First-principles data

Compound  Symmetry  Case  Functional  Remark  Result
O-site Cl dopant in amorphous InGaZnO (In/Ga/Zn = 2/1/2)  -  O site, original bond lengths Ga–O 1.94 Å, Zn–O 1.98 and 1.99 Å, In–O 2.22 Å, E$_{F}$ at the CBM, referenced to ½Cl$_{2}$ and ½O$_{2}$  DD-PBE0  a learned potential made the glass; not checked against measurements; one site in one model; includes a lasting rearrangement of the glass  E$_{f}$ (q = -1) 3.44 eV
Al$_{5}$Ni$_{2}$Zr  I4/mmm, no. 139  (100) single crystal, in-plane transport perpendicular to [010], fully diffuse surface scattering (p = 0)  r2SCAN + a Boltzmann size-effect model  not checked against measurements; its bulk resistivity comes from a calculation that missed its lab check  film resistivity ρ at t = 5 nm, T = 295 K 67.0 μΩ cm; film resistivity ρ at t = 10 nm, T = 295 K 47.8 μΩ cm; film resistivity ρ at t = 20 nm, T = 295 K 37.2 μΩ cm
otherwise H-terminated Si(001)-(2×1) with rebonded SB steps  -  reaction GaCl3(g) → GaCl2* + Cl* (dissociative adsorption) at two neighbouring rebonded atoms at a step's foot (bare Si and bare Si), cell cross-section 4.73 nm² parallel to the surface  r2SCAN+rVV10  -  length of the newly formed Ga-Si bond in the product 2.38 Å; length of the newly formed Cl-Si bond in the product 2.12 Å
amorphous mixed oxide of indium, gallium and zinc in the atomic proportions 4:2:3  -  Ga atom (bonded to 4 O; 3.45 Å from the defect) at an O vacancy holding one H (charge -1; as H on metal; the missing O was bonded to 2 In and 1 Zn; nearest metals In at 1.7 Å, In at 2.1 Å, Zn at 2.1 Å, In at 3.4 Å and In at 3.5 Å)  r2SCAN  not checked against measurements; a learned potential made the glass; metals trap two of the electrons, and in HSE06 such forms are almost never as stable as charge +1; without the cell's charged background, about 0.2 eV higher per unit of positive charge; with the core hole its sign may differ  ΔE$_{B}$(Ga 1s, initial state) with respect to the pristine-film Ga average -0.46 eV; initial-state gallium 1s core-electron binding energy minus that of the same atom without the defect 0.16 eV
an isolated pair of neutral N and Te atoms  -  lowest electronic state found, head-on collision, by centre-of-mass energy  scalar-relativistic PBE0  not checked against measurements  classical turning point at 1 eV 1.500 Å; classical turning point at 3 eV 1.443 Å; classical turning point at 10 eV 1.321 Å; classical turning point at 30 eV 1.152 Å; classical turning point at 100 eV 0.908 Å; classical turning point at 300 eV 0.671 Å
amorphous Si3N4 with 4.3 F and 4.3 NH per nm²  -  band of the N-H stretch of weakly hydrogen-bonded NH bonded to two Si (one mode per cell), cell covering 1.2 square nanometres  r2SCAN+rVV10  such values missed their lab check in r2SCAN+rVV10; one small patch, and a learned potential made the glass; rough for a hydrogen-bonded group  0→1 transition wavenumber (Morse oscillator estimate) 3384 cm^-1
monoclinic HfO$_{2}$  P2$_{1}$/c, no. 14  Nb$_{\mathrm{Hf}}$–H$_{\mathrm{i}}$ center, charge +1, C1 symmetry, local vibrational mode: the 2nd highest of 2, a bend or wag of H across its bond to O  RPBE at r2SCAN's lattice  -  harmonic vibrational frequency 933 cm^-1
bare Cu(111)  -  N atom (bonded to N and C, and to Cu of the surface) of intact adsorbed benzotriazole, coverage 1.14 per nm²  r2SCAN on r2SCAN+rVV10 geometries  -  ground-state Bader charge of N -0.67 e; q$_{Bader}$(N) with the core hole (hole charge included) -0.85 e; gain in QTAIM electron population of the adsorbate due to the core hole (exaggerates the charge transfer) 0.98